Calculated properties

We ran ωB97M-V//ωB97X-D3(BJ) on gaseous SiPh (name: phenylsilicon) and found that its multiplicity of the electronic ground state is 2. When gaseous Ge(dmp)2 (dmp: 3-dimethylaminopropyl) is calculated with ωB97M-V//PBE0-D3(BJ), the ground-state spin multiplicity (2S+1) is 1. We ran ωB97M-V//ωB97X-D3(BJ) on gaseous MoClBr⁻ (anion of: bromochloromolybdenum) and found that its multiplicity of the electronic ground state is 6. When gaseous Mo(OH)4⁺ (cation of: tetrahydroxomolybdenum) is calculated with ωB97M-V//ωB97X-D3(BJ), the multiplicity of the electronic ground state is 2. We ran ωB97M-V//ωB97X-D3(BJ) on gaseous Ir(MeCp)2⁺ (cation of: bis(methylcyclopentadienyl)iridium) and found that its multiplicity of the electronic ground state is 1. When gaseous AuMe3(NMe3) is calculated with ωB97M-V//PBE0-D3(BJ), the ground-state spin multiplicity (2S+1) is 1. When gaseous RuF2(NH2)⁺ (cation of: amidodifluororuthenium) is calculated with ωB97M-V//ωB97X-D3(BJ), the multiplicity of the electronic ground state is 3. We ran ωB97M-V//ωB97X-D3(BJ) on gaseous HfCl2(NEt2)⁺ (rearranged, cation of: dichloro(diethylamido)hafnium) and found that its multiplicity of the electronic ground state is 1. When gaseous NiBr(NH2) (name: amidobromonickel) is calculated with ωB97M-V//ωB97X-D3(BJ), the multiplicity of the electronic ground state is 3. When gaseous NbCl2⁺ (cation of: niobium dichloride) is calculated with ωB97M-V//ωB97X-D3(BJ), the multiplicity of the electronic ground state is 3. We ran ωB97M-V//ωB97X-D3(BJ) on gaseous Mo(dmae)2 (name: bis(2-dimethylaminoethoxo)molybdenum) (remark: a ground state's spin is unsure) and found that its multiplicity of the electronic ground state is 5. When gaseous Ru(EtCp)⁺ (cation of: (ethylcyclopentadienyl)ruthenium) is calculated with ωB97M-V//ωB97X-D3(BJ), the multiplicity of the electronic ground state is 1.